{"formula": "TiAgF6", "sg": "P-1", "case": "+1.5% biaxial strain in the (001) plane", "xc": "r²SCAN", "largest local magnetic moment (spin contribution) [μB]": 0.649}
{"formula": "triclinic Cl₆FeIn", "sg": "No. 2", "xc": "r2SCANh", "largest local magnetic moment (spin contribution) [μB]": 4.061}
{"formula": "perovskite gadolinium scandate", "case": "uniaxial strain ε = -1% along [001]", "xc": "GGA-PBEsol", "largest local magnetic moment (spin contribution) [μB]": 6.848, "E(ε) − E(0) [meV per atom]": 0.825, "tension-positive uniaxial stress [GPa]": -2.123}
{"formula": "cubic F₆ScV", "sg": "No. 225", "xc": "r2SCAN+SOC", "largest local magnetic moment (spin contribution) [μB]": 1.870, "maximum absolute local orbital moment [μB]": 0.111}
{"formula": "monoclinic CrCuSe₄", "sg": "No. 10", "xc": "HSE", "largest local magnetic moment (spin contribution) [μB]": 3.086}
{"formula": "triclinic CuF₆Sn", "sg": "No. 2", "case": "uniaxial strain ε = -3% along [010]", "xc": "HSE", "largest local magnetic moment (spin contribution) [μB]": 0.867, "E(ε) − E(0) [meV per atom]": 0.962, "tension-positive uniaxial stress [GPa]": -0.672}
{"formula": "cubic manganese hexafluorozirconate", "case": "biaxial ε∥ = -0.5%, (001) plane", "xc": "GGA-PBEsol", "largest local magnetic moment (spin contribution) [μB]": 4.346, "E(ε) − E(0) [meV per atom]": 0.515, "average in-plane stress (tensile positive) [GPa]": -0.969}
{"formula": "triclinic F₄MoN₂", "sg": "No. 2", "case": "uniaxial strain ε = -1.6% along [100]", "xc": "rVV10", "largest local magnetic moment (spin contribution) [μB]": 1.197, "E(ε) − E(0) [meV per atom]": 1.613, "tension-positive uniaxial stress [GPa]": -1.981}
{"formula": "triclinic FeHO₂", "sg": "No. 1", "xc": "rVV10", "largest local magnetic moment (spin contribution) [μB]": 3.539, "measured": "FeHO2 (goethite, Pnma): ordered moment 3.8 μB (for Fe)"}
{"formula": "rhombohedral gadolinium aluminate", "sg": "No. 167", "xc": "HSE", "largest local magnetic moment (spin contribution) [μB]": 6.940, "measured": "GdAlO3 (Pnma): ordered moment 6.1 μB (for Gd, below 0.83 of the Néel temperature, neutron diffraction)"}
{"formula": "monoclinic O₄Rb₄Ru", "sg": "No. 12", "case": "[100]–[010] shear strain: +3.38%", "xc": "r²SCAN", "largest local magnetic moment (spin contribution) [μB]": 1.128, "E(ε) − E(0) [meV per atom]": 0.614, "shear stress component [GPa]": 0.266}
{"formula": "hexagonal manganese(II) oxide", "sg": "No. 186", "case": "with the lattice vectors of CdO", "xc": "SCAN+rVV10", "largest local magnetic moment (spin contribution) [μB]": 4.549, "measured": "unstrained MnO (rock-salt, Fm-3m): ordered moment 4.7 μB (for Mn)"}
{"formula": "tetragonal Cu₂MnSe₄Si", "sg": "No. 121", "case": "biaxial ε∥ = +1.6%, (001) plane", "xc": "GGA-PBEsol", "largest local magnetic moment (spin contribution) [μB]": 4.199, "E(ε) − E(0) [meV per atom]": 2.624, "average in-plane stress (tensile positive) [GPa]": 1.241}
{"formula": "CrAs2", "sg": "Pnnm", "xc": "N12-SX", "remark": "not the ground state", "largest local magnetic moment (spin contribution) [μB]": 1.939}
{"formula": "monoclinic LiLu₂O₆Ru", "sg": "No. 14", "case": "uniaxial strain ε = -1.6% along [010]", "xc": "HSE", "largest local magnetic moment (spin contribution) [μB]": 1.840, "E(ε) − E(0) [meV per atom]": 1.519, "tension-positive uniaxial stress [GPa]": -2.775}
{"formula": "rhombohedral AlF₆Ni", "sg": "No. 148", "case": "with the lattice vectors of CrNiF₆", "xc": "r²SCAN", "remark": "doubtful: two programs disagree under PBEsol", "largest local magnetic moment (spin contribution) [μB]": 2.260}